| formula | system | method | remark | result |
|---|---|---|---|---|
| a-In–Ga–Zn–O with cation ratio In:Ga:Zn = 1:1:2 | O atom (bonded to 2 In and 1 Zn; 2.93 Å from the defect) at interstitial H (charge -1; as a hydroxyl; nearest metals Ga at 2.3 Å, Zn at 2.4 Å, Zn at 2.5 Å, Zn at 2.5 Å and In at 3.1 Å) | HSE06 on r²SCAN geometries | such values missed their lab check; a learned potential made the glass; it may ionize in a larger cell; metals trap two of the electrons, and in HSE06 such forms are almost never as stable as charge +1 | quadrupole coupling C_Q of ¹⁷O 6.00 MHz |
| Mo(s) formation from Mo(CH2CHCHCH2)3(g) and 12 NH3(g) with 12 HCN(g) and 21 H2(g) as by-products | - | rev-vdW-DF2 | this method missed its lab check, putting depositions too far uphill | electronic reaction energy 24.61 eV; reaction free energy with each gas at 1 bar (200 °C) 6.98 eV; reaction free energy with each gas at 1 bar (300 °C) 4.29 eV; reaction free energy with each gas at 1 bar (400 °C) 1.56 eV |
| bare Pt(111) | reaction SiMe3(NMe2) → C5H14NSi* + H* (by C-H scission; SiMe3(NMe2) = (dimethylamino)trimethylsilane), 1.07 nm² cell | rev-vdW-DF2//r²SCAN+rVV10 | not checked against measurements; its electronic state is in doubt | reaction energy (from the separated reactants to the adsorbed products) -1.43 eV |
| gaseous Ru(CH3CH)Cp(CO)2 | - | ωB97M-V//ωB97X-D3(BJ) | - | ground-state spin multiplicity 2 |
| baddeleyite (ZrO2) | C-Si pair (C_{O}–Si_{Zr}), q = +2, 3-fold coordinated O site, host O–Zr bond lengths 2.05–2.16 Å | r2SCAN | such values missed their lab check | initial-state O 1s binding-energy shift from the perfect crystal (one atom 1.9 Å from the defect's centre) 1.49 eV; initial-state O 1s binding-energy shift from the perfect crystal (one atom 2.0 Å from the defect's centre) 1.06 eV; initial-state O 1s binding-energy shift from the perfect crystal (one atom 2.3 Å from the defect's centre) 0.59 eV; initial-state O 1s binding-energy shift from the perfect crystal (one atom 2.4 Å from the defect's centre) 0.67 eV; initial-state O 1s binding-energy shift from the perfect crystal (one atom 2.7 Å from the defect's centre) 0.63 eV; initial-state O 1s binding-energy shift from the perfect crystal (one atom 2.8 Å from the defect's centre) 0.64 eV |
| fcc Cu(111)/ThSi2-type LaSi2(100) interface | listed bottom to top, common cell with 22:2 surface unit cells, peak strain 2.5%, successive crystals' close-packed directions rotated 12° | r2SCAN | an idealized interface | net Bader charge per area of the lower Cu -1.7 e/nm²; net Bader charge per area of the upper LaSi2 1.7 e/nm² |
| diamond-structure Si (Fd-3m) in which Ga replaces 0.463% of the atoms (N_Ga = 2.3×10²⁰ cm⁻³) | periodic dopants in the neutral charge state, lattice vectors of the r2SCAN-relaxed undoped host, spin-orbit effects omitted | LAK on r²SCAN geometries | not checked against measurements | shift of the valence band edge on doping (aligned at the host's cores) 0.060 eV; spectral weight kept by the valence band edge 94 %; share of the valence band edge on Ga 3.0 %; shift of the conduction band edge on doping (aligned at the host's cores) 0.018 eV; spectral weight kept by the conduction band edge 99 %; share of the conduction band edge on Ga 0.3 % |
| otherwise H-covered 4H-SiC(000-1) | reaction N2(g) → N2* (addition to dangling bonds; one N atom bonds to each site) at two neighbouring top atoms (bare C and bare C), 0.98 nm² cell | transition-state theory on HSE06-D3(BJ)//r²SCAN+rVV10 | r2SCAN+rVV10 missed its lab check on barriers; a spin crossing wasn't calculated; its electronic state is in doubt | log10 of the rate of crossing the barrier in s⁻¹ (from the gas at 1 Torr, per free site, 1100 °C) 1.1; log10 of the rate of crossing the barrier in s⁻¹ (from the gas at 1 Torr, per free site, 1350 °C) 1.5; log10 of the rate of crossing the barrier in s⁻¹ (from the gas at 1 Torr, per free site, 1600 °C) 1.9 |
| amorphous In-Ga-Zn oxide (In:Ga:Zn = 2:1:3) | Zn atom (bonded to 4 O; 2.46 Å from the defect) at interstitial H (charge +1; as a hydroxyl; nearest metals Zn at 2.5 Å, Zn at 2.5 Å, In at 2.7 Å, Zn at 2.7 Å and In at 3.0 Å) | r2SCAN | not checked against measurements; a learned potential made the glass; without the cell's charged background, about 0.2 eV higher per unit of positive charge; with the core hole its sign may differ | initial-state Zn 1s binding-energy shift (relative to its element's mean in the defect-free film) 0.75 eV; initial-state Zn 1s binding-energy shift (relative to the same atom without the defect) 0.22 eV |
| AbA-BcB-CaC-AbA stacked 4-layer MoS2 | stacking listed bottom to top, anions in uppercase, symmetric dual-gate doping, electronic temperature 300 K, fixed atomic positions | r²SCAN+rVV10 | not checked against measurements; rough if the carriers fill a light pocket | Fermi level minus the valence band maximum with 3×10¹³ holes per cm² -85 meV; Fermi level minus the valence band maximum with 1×10¹³ holes per cm² -20 meV; Fermi level minus the valence band maximum with 0.3×10¹³ holes per cm² 23 meV; Fermi level minus the conduction band minimum with 0.3×10¹³ electrons per cm² -42 meV; Fermi level minus the conduction band minimum with 1×10¹³ electrons per cm² -13 meV; Fermi level minus the conduction band minimum with 3×10¹³ electrons per cm² 22 meV |
| Si(100)-(2×1), with one H on each dimer atom | reaction Si-H* + AlEt3 → Si-AlEt2* + C2H6 (ligand exchange on a hydrogen-ended surface), 1.18 nm² cell | r²SCAN+rVV10 | not checked against measurements | activation barrier (from the adsorbed state) 0.78 eV; transition-state energy (relative to the separated reactants) 0.11 eV; reverse barrier (from the adsorbed products) 1.29 eV; overall barrier (largest rise from any state to a later one, desorption included) 0.78 eV |
| gas-phase dissociation SiCl2(NHMe2)⁺ → SiCl(NHMe2)⁺ + Cl | - | ωB97M-V//ωB97X-D3(BJ) | not checked against measurements | dissociation energy at 0 K 2.76 eV |
| hydroxylated α-Al2O3(0001), with 15.3 bridging OH per nm² | Al atom (bonded to C, and to 2 O of the surface) of intact adsorbed AlMe, coverage 0.73 per nm² | HSE06 ΔSCF on r²SCAN+rVV10 geometries | not checked against measurements; at best metastable, as a reacted form is lower; a bond of the surface opens | core-level Al 2p3/2 binding-energy shift (relative to Al bonded to C in gaseous AlMe) -4.83 eV |
| Cl on O's site in amorphous In-Ga oxide (In:Ga = 1:1) | at an O site originally bonded to Ga at 1.84 Å, Ga at 1.86 Å, In at 2.08 Å, Fermi level at the conduction band minimum, against ½Cl2 and ½O2 | r2SCAN | a learned potential made the glass; not checked against measurements; one site in one model; in a larger cell the conduction band may take its electrons; the ion has left its site, so it's more like an interstitial near a neutral vacancy | formation energy (charge -1) 4.24 eV |
| Si2N2O (amorphous) | reaction Si-O + HCl → Si-Cl + H-O of one molecule with one Si-O bond, for one representative 1.63 Å Si–O bond, attacked Si coordinated by 2 O and 2 N, leaving O by 2 Si, Si–O–Si angle 135° | r²SCAN+rVV10 | a learned potential made the glass; the molecule splits at another bond first | zero-point correction to the reaction energy (from the free gas and the empty glass) 0.15 eV |
| baddeleyite-type HfO2 | In-vacancy pair (In_{Hf}–Vac_{O}), charge -2, spin 1/2, on the O site with 3 Hf at a mean 2.08 Å, about C1 symmetry, nucleus: Hf with 7 O at 2.08 to 2.23 Å, 3.33 Å from the atom with the most spin | HSE06 | hardly checked against measurements for such a metal; the orbital term is left out, and may be large; the isotropic part lacks core polarization | isotropic ¹⁷⁷Hf hyperfine coupling a -12.8 MHz; axial ¹⁷⁷Hf hyperfine coupling b (A∥ = a + 2b) 3.30 MHz |
| nickel at the coincidence-lattice interface of copper (111) with the nitrogen-terminated (0001) face of WC-type TaN | areal solute density 1/0.66 nm⁻², commensurate 4:3 surface cells, θ = 30°, ε(TaN) = -0.6%, -0.6% | RPBE | the same calculation in r2SCAN missed its lab check; an idealized interface, with no sites tried inside the TaN; the fracture surfaces are metastable | Rice-Wang change in the work of separation per solute atom (negative if embrittling) (solute on the Cu fracture surface) 0.14 eV |
| a-InGaZnO4 | Zn atom (neighbours O at 1.92, 1.99, 2.25 and 2.37 Å; H at 1.72 Å; nearest metal Ga at 3.03 Å; 1.72 Å from the defect) at an O vacancy holding one H (charge +1; as H on metal; the missing O was bonded to 3 In and 1 Zn; nearest metals Zn at 2.1 Å, In at 2.1 Å, In at 2.6 Å, In at 2.8 Å and Ga at 3.0 Å) | LAK ΔSCF on r²SCAN geometries | not checked against measurements; a learned potential made the glass; the structure isn't a minimum in HSE06; without the cell's charged background, about 0.2 eV higher per unit of positive charge | core-level Zn 2p binding-energy shift (relative to its element's mean in the defect-free film) 0.24 eV |
| amorphous In-Ga oxide (In:Ga = 3:1) | O atom (bonded to 3 In and 1 Ga; 2.90 Å from the defect) at an O vacancy holding one H (charge +1; as H on metal; the missing O was bonded to 3 In and 1 Ga; nearest metals In at 2.1 Å, In at 2.4 Å, In at 2.5 Å, Ga at 3.2 Å and Ga at 3.4 Å) | HSE06 on r²SCAN geometries | such values missed their lab check; a learned potential made the glass; includes a lasting rearrangement of the glass | quadrupole coupling C_Q of ¹⁷O -3.16 MHz |
| individual Y atom on a free-standing 1H-MoS2 membrane with a hole of one Mo atom and the six S atoms bonded to it | at its final position after adsorption | r²SCAN+rVV10 | this method missed its lab check | distance from the sheet's mid-plane 1.16 Å |
| gaseous methoxo(methyl)bis(methylcyclopentadienyl)zirconium (Zr(MeCp)2Me(OMe)) | C atom (bonded to 3 H and C; one of 2 alike), molecule in vacuo | r²SCAN on r²SCAN+rVV10 geometries | - | Bader charge of C (ground state) 0.11 e; Bader charge of C (with the core hole, counting its charge) -1.11 e; range of the initial-state C 1s shifts over the like atoms (highest less lowest) 0.07 eV |
| rock salt ZnO with Cd on 25% of the cation sites | stress-free, one quasi-random Zn36Cd12O48 cell | HSE06 on r²SCAN+rVV10 geometries | not checked against measurements | highest filled level relative to the wurtzite phase's (aligned at the anions) 0.16 eV; lowest empty level relative to the wurtzite phase's (aligned at the anions) 0.10 eV |
| substitutional F on the O site in amorphous In-Ga-O (In:Ga = 1:5) | at the oxygen site with four gallium nearest neighbours at 1.89, 1.93, 2.06 and 2.28 Å prior to defect formation | HSE06 | a learned potential made the glass; not checked against measurements; one site in one model; includes a lasting rearrangement of the glass | transition level below conduction band (+1/-1) -0.82 eV |
| rutile cell of 8 TiO2 formula units in which 2 In and 2 Sb occupy Ti sites | energetically most favorable arrangement found, stress-free monoclinic cell (Cm), referred to ideal rutile axes with a ≤ b | PBEsol | not checked against measurements; functionals disagree on whether it's polar; undoped rutile TiO2 comes out much too soft; includes local shifts around the defects | mean polar displacement of Ti along a 0.001 Å; mean polar displacement of Ti along b 0.001 Å; mean polar displacement of Ti along c 0.090 Å |